formula, symmetry, theory, remark, result
CrMg2NbO6, R3, r²SCAN+rVV10, -, volume per atom 10.3 Å3/atom
GdPb2Rh, Cmcm, DFT (r2SCAN), -, net magnetic moment μ 0.00 Bohr magnetons per atom
F2O5Si3, Ama2, DFT (r2SCAN), -, electronic dielectric permittivity ε_el (r2SCAN meta-GGA) 1.62
Cl6NiV, R3, PBE+U+D3, without LO-TO splitting, maximum zone-center phonon frequency (no LO-TO splitting) 353 cm^-1
HfLu2O4S, Cmcm, hybrid DFT (HSE06), -, "calculated smallest direct band-gap energy E_g,dir 4.46 eV"
Cs2CuS4V, Fddd, r²SCAN+rVV10, -, energy to release solid elemental sulfur 1.36 eV per S atom; first-step mass loss due to S release 6.3 %
RuSeV, F-43m, DFT-PBE, -, volume per atom 16.7 Å3/atom
LuNi2 Laves phase, Fd-3m, DFT (r2SCAN), -, E_form -0.46 eV/atom
FeCoRuSi, F-43m, DFT-PBE, -, E_form -0.33 eV/atom
Cs2F7Pa, C2/c, DFT (r2SCAN), -, E_form -3.77 eV/atom
BeCo2, I4/mcm, DFT-PBE, -, calculated E_g 0.00 eV
Cr3CsOS3, Cmmm, DFT (r2SCAN), -, maximum local magnetic moment 2.64 Bohr magnetons; μ_0M_s 0.00 T; absolute spin polarisation at the Fermi level 0.0 %; ferromagnetic stabilization energy relative to the lowest competing magnetic order -258 meV per magnetic atom